Calculations on ThP(100) grown on NiSi(011) with r2SCAN+rVV10 yield a work of separation of 2.08 J/m², a shortest distance across of 2.31 Å and a contact potential of -1.86 eV. Calculations on PtS2 on Mo0.5W0.5Se2 with r2SCAN+rVV10 yield a binding energy of 16.3 meV/Å², a spacing of 3.44 Å and an interface dipole of 0.107 eV. Calculations on amorphous Al0.9Ho0.1O1.5 on GaN with dielectric-dependent PBE0 (remark: a learned potential made the glass; 4f levels left out) yield a calculated insulator gap of 7.11 eV. With r2SCAN+rVV10, we obtain for AlGa3N4(010) [wurtzite (11-20)] grown on KI(110) a work of separation of 0.359 J/m², a shortest distance across of 2.80 Å and an interface dipole of 1.14 eV. Calculations on Ni7PtSi8 (P-1, no. 2) with r2SCAN yield an energy of formation of -0.50 eV per atom. With r2SCAN+rVV10, we obtain for R-3m PdCoO2(01-12) on P63cm YInO3(11-20) (remark: this method failed a lab check: work of separation) a work of separation of 1.10 J/m². With r2SCAN+rVV10, we obtain for RbAgO(100) grown on ZnSe(110) a work of separation of 0.495 J/m², a shortest distance across of 1.90 Å and an interface dipole of -2.56 eV. Calculations on P63/mmc Nb2AlC(0001) on Fm-3m Pd(111) with r2SCAN+rVV10 yield a work of separation of 5.43 J/m², a shortest distance across of 2.47 Å and a contact potential of -0.537 eV. With r2SCAN+rVV10 with HSE06 band edges, we obtain for MgF2(100) grown on NbO2(100) a valence offset (film less substrate) of -6.12 eV and a conduction offset (film less substrate) of 1.99 eV. Calculations on a TiSi/BeTe(001) stack with r2SCAN with HSE06 band edges (remark: this method failed a lab check: a barrier's change between two contacts on one III–V crystal; this method failed a lab check: a barrier's change between two nitrides or other such compounds on Si or Ge) yield an electron barrier of 1.53 eV and a hole barrier of 0.883 eV. With r2SCAN+rVV10 with HSE06 band edges, we obtain for AlF3(10-14) grown on cubic GeTe(110) a valence offset (film less substrate) of -7.96 eV and a conduction offset (film less substrate) of 2.50 eV. Calculations on Au(111) on Ba3SiO5(110), fit 2 with r2SCAN+rVV10 with HSE06 band edges (remark: this method failed a lab check: a barrier's change between two metals on one substrate) yield an electron barrier of 3.06 eV and a hole barrier of 1.88 eV.